With transition-state theory on HSE06-D3(BJ)//r2SCAN+rVV10, we obtain for the reaction RuO4 → RuO4* (in which the surface's Si-N bond parts) at a full inhibitor layer of octylphosphonic acid (bound by OctPO3H2 + NH2* → PC8H18O3* + NH3; 4.3 per nm²) on amorphous Si3N4, surface groups: 4.3 NH2/nm² + 4.3 NH/nm² (cell footprint 1.16 nm², gas pressure set to 10 Pa) (remark: not checked against measurements; from a constrained structure, not a true saddle; its edge-sharing tetrahedra may be unusually reactive; one patch of a glass that a learned potential made; the slab has a lower form; with estimated vibrations) a log10 of the rate constant of the reaction from the adsorbed state in s⁻¹ (250 °C) of -37.2.